V6PtCd (space group Pm-3) | LDA | density of states within about 0.2 eV of the Fermi energy: 1.370 states/eV per atom